interstitial H in amorphous In-Sn oxide (In:Sn = 9:1), 153-atom sample no. 1 by HISS + transition-state theory with r2SCAN prefactors (remark: a learned potential made the glass; the activation energy is too high, to judge by measurements on In-Ga-Zn oxides) → activation energy of the defect's diffusivity (charge +1, 100 to 400 °C) 1.51 eV, log10 of the diffusivity's Arrhenius prefactor in cm²/s (charge +1, 100 to 400 °C) -0.2